First-principles data

Formula & Space group & System & Theory & Formation enthalpy [eV] \\
\hline
Ti$_2$CoPd$_5$ & Pmmm & neutral titanium vacancy, Ti-rich & r²SCAN & 2.34 \\
barium nitridoborate & P2$_1$2$_1$2$_1$ & neutral nitrogen vacancy, N-rich & r²SCAN & 3.45 \\
Y$_2$Zr$_2$N$_3$ & C2/m & neutral nitrogen vacancy, N-rich & r²SCAN & 4.54 \\
Ca$_2$YbCd$_2$As$_2$Se$_2$ & R$\bar{3}$m & neutral selenium vacancy, Se-rich & r²SCAN & 5.20 \\
CaLaMgFeO6 & Pc & neutral O vacancy, O-rich & r2SCAN+rVV10 & 2.36 \\
La$_3$Ga$_3$V$_2$O$_{12}$ & Ia$\bar{3}$d & neutral gallium vacancy, Ga-rich & r²SCAN & 1.71 \\
hafnium(IV) nitride & Imma & neutral nitrogen vacancy, N-rich & r²SCAN & 3.70 \\
Ag$_4$Ru$_4$O$_{13}$ & F$\bar{4}$3m & neutral oxygen vacancy, O-rich & r²SCAN & -0.65 \\
IrOsSbTeSeS & P2$_1$ & neutral tellurium vacancy, Te-rich & r2SCAN+rVV10 & 4.64 \\
Pt$_{11}$Ge$_6$ & Amm2 & neutral platinum vacancy, Pt-rich & GGA-PBEsol & 0.24 \\
SrBAsO5 & P31 & neutral O vacancy, O-rich & r²SCAN & 2.25 \\
NiV$_9$O$_{15}$ & P$\bar{1}$ & neutral oxygen vacancy, O-rich & r²SCAN & 5.19 \\
Zn2SiS4 & C2 & neutral Zn vacancy, Zn-rich & r²SCAN & 2.53 \\
LiIn$_5$Se$_8$ & P$\bar{4}$2m & neutral indium vacancy, In-rich & r2SCAN+rVV10 & 3.64 \\
Na2ScSbTe4 & P2/m & neutral Sb vacancy, Sb-rich & r2SCAN+rVV10 & 2.18 \\
CuAl2Se4 & I-42m & neutral Se vacancy, Se-rich & r²SCAN & 1.75 \\
RbAlTi$_3$O$_8$ & Cm & neutral oxygen vacancy, O-rich & r²SCAN & 5.09 \\
LaCu3Al4O12 & Im-3 & neutral O vacancy, O-rich & r²SCAN & 2.81 \\
ThSn$_2$S$_4$ & P2/c & neutral sulfur vacancy, S-rich & HSE06+D3 & 2.62 \\
HfNbC & P3m1 & neutral C vacancy, C-rich & r²SCAN & 2.52 \\
Na$_3$Li$_4$SrAg$_2$Mg$_2$Te$_8$ & C2/m & neutral sodium vacancy, Na-rich & r²SCAN & 2.83 \\
Al$_2$GeTe$_2$ & P3m1 & neutral tellurium vacancy, Te-rich & r2SCAN+rVV10 & 3.07 \\
TiCdAl2As4 & I-4 & neutral Cd vacancy, Cd-rich & r²SCAN & 3.25 \\
TiGe & Pnma & neutral Ti vacancy, Ti-rich & r²SCAN & 2.38 \\
LiHfRh$_4$Ga$_2$ & P4/mmm & neutral gallium vacancy, Ga-rich & r²SCAN & 3.93 \\
Rb$_6$Fe$_6$SnSi$_{17}$O$_{48}$ & P1 & neutral oxygen vacancy, O-rich & r2SCAN+U & 2.47 \\
Li5SbTe & P4/mmm & neutral Te vacancy, Te-rich & r2SCAN+rVV10 & 4.00 \\
Ca7Cd4Sb4Te5 & R-3m & neutral Te vacancy, Te-rich & r2SCAN+rVV10 & 4.63 \\
VW$_2$Ni$_4$Pt$_2$ & Immm & neutral nickel vacancy, Ni-rich & r²SCAN & 2.02 \\
Pt$_3$Zn$_7$ & Imm2 & neutral platinum vacancy, Pt-rich & r²SCAN & 0.53 \\
MnHf$_2$N$_4$ & Pnnm & neutral nitrogen vacancy, N-rich & r²SCAN & -0.97 \\
ScTi$_2$N$_2$ & R$\bar{3}$m & neutral nitrogen vacancy, N-rich & r²SCAN & 4.57 \\